DFT results

[r2SCAN+rVV10] OH-terminated α-cristobalite SiO2(101) with 4.9 single Si-OH groups per nm², band of the O-H stretch of hydrogen-bonded OH bonded to Si (the higher in wavenumber of 2 such; one mode per cell) at the reacting site after the step O-HfCl3* + HCOOH → O-HfCl2(O2CH)* + HCl (earlier: HfCl4 binds at O-H and loses Cl as HCl), 1.6 nm² cell (remark: such values missed their lab check in r2SCAN+rVV10; the product may have lower forms; rough for a hydrogen-bonded group): ν_anh (Morse estimate) = 3488 1/cm
[PBEsol] aminated monoclinic HfO2(001) covered with bridging NH2 (3.8 per nm²) and bridging OH (3.8 per nm²), band of the bend of OH bonded to two Hf and Mo (the higher in wavenumber of 2 such; one mode per cell) at the reacting site after the step N-H* + MoO2Cl2 → N-MoO2Cl* + HCl, 1.1 nm² cell (remark: not checked against measurements; the product may have lower forms; rough, from few k-points): IR intensity per cell summed over both in-plane directions = 460 km/mol